Computed values

According to DFT (PBEsol), GaAl2N3 (P3m1) (ε_biax = +2% in the (11-20) plane) (remark: without LO-TO splitting) has a highest Γ-point phonon frequency of 740 cm-1.